DFT results

1. single O2 molecule in an interstitial position in amorphous 1:2 Ga-Zn oxide, at a void-side site where it stays a triplet O2 at charge 0, held by O–Zn bonds of 2.46 Å and 2.36 Å: HISS (remark: a learned potential made the glass; not checked against measurements, and a related check on crystals missed; one site in one model) effective U parameter (correlation energy) 0.56 eV
2. bixbyite In2O3 (#206), Ir dopant on an In site, 6-fold O-coordinated In site, mean distance 2.18 Å, total magnetic moment 3 μB for q = +3 and 2 μB for q = +2: DD-r²SCAN (remark: the host also self-traps holes; such values missed their lab check) vertical optical ionization energy, hole to the valence band, initial charge state +3 1.46 eV